Calculated properties

1. AuNiCsF6 (I-4m2, tetragonal): r2SCAN+U density 5.11 g/cm3
2. Re3Hf3B2As (P-6, hexagonal): r2SCAN density 15.36 g/cm3, decomposition energy (negative if stable) 104 meV/atom, cohesive energy (E_coh) 7.00 eV per atom, total DOS at the Fermi energy 0.51 per eV per atom
3. D019 ZrNi3 (P63/mmc): r2SCAN density 8.65 g/cm3, decomposition energy (negative if stable) -32 meV/atom, cohesive energy (E_coh) 5.35 eV per atom, total DOS at the Fermi energy 0.33 per eV per atom [observed: density = 8.3 g/cm³]
4. TmO2H2Cl (P2_1/m, monoclinic): optB86b-vdW density 5.79 g/cm3, decomposition energy (negative if stable) -40 meV/atom
5. BeBa2Li2As4 (Ibam, orthorhombic): r2SCAN+rVV10 density 4.93 g/cm3, cohesive energy (E_coh) 3.55 eV per atom
6. ThGeTe (Pnma, orthorhombic): r2SCAN density 8.65 g/cm3, decomposition energy (negative if stable) 41 meV/atom, cohesive energy (E_coh) 5.12 eV per atom, total DOS at the Fermi energy 0.15 per eV per atom [observed: ThGeTe (tetragonal): density = 8.97 g/cm³ (powder, X-ray density)]
7. In3BrCl2 (Cmcm, orthorhombic): rev-vdW-DF2 density 4.54 g/cm3
8. BaMg(CO3)2 (barium magnesium carbonate) (R-3c, rhombohedral): PBE density 3.68 g/cm3, decomposition energy (negative if stable) 2 meV/atom, cohesive energy (E_coh) 5.94 eV per atom [observed: BaMg(CO3)2 (norsethite): density = 3.838 g/cm³ (298 K, X-ray cell volume)]
9. Rh4CaSrB4 (F222, orthorhombic): r2SCAN density 6.57 g/cm3, decomposition energy (negative if stable) 3 meV/atom, cohesive energy (E_coh) 5.71 eV per atom, total DOS at the Fermi energy 0.17 per eV per atom
10. FeCuBaF7 (Cc, monoclinic): r2SCAN density 4.87 g/cm3, decomposition energy (negative if stable) 12 meV/atom, cohesive energy (E_coh) 4.55 eV per atom
11. NbCuK2S4 (Fddd, orthorhombic): r2SCAN+rVV10 density 2.94 g/cm3, decomposition energy (negative if stable) -5 meV/atom, cohesive energy (E_coh) 4.36 eV per atom
12. CaSi2P2F2 (P3m1, trigonal): r2SCAN+rVV10 density 2.61 g/cm3, decomposition energy (negative if stable) 80 meV/atom, cohesive energy (E_coh) 4.82 eV per atom
13. U8O19 (P6_3/mcm, hexagonal): r2SCAN+U density 8.94 g/cm3, decomposition energy (negative if stable) 9 meV/atom [observed: U8O19 (monoclinic): density = 11.34 g/cm³]
14. orthorhombic mercuric oxide: r2SCAN+rVV10 density 10.74 g/cm3, decomposition energy (negative if stable) 68 meV/atom, cohesive energy (E_coh) 2.18 eV per atom [observed: density = 11.21 g/cm³ (montroydite, 298 K, X-ray density), cohesive energy = 400 kJ/mol (heats of formation)]
15. PdCo4Sc (P-6m2, hexagonal): r2SCAN density 7.70 g/cm3, decomposition energy (negative if stable) 198 meV/atom, cohesive energy (E_coh) 4.61 eV per atom, total DOS at the Fermi energy 0.91 per eV per atom
16. Pt2KSe3 (R-3m, rhombohedral): r2SCAN density 7.16 g/cm3, decomposition energy (negative if stable) -58 meV/atom, cohesive energy (E_coh) 4.05 eV per atom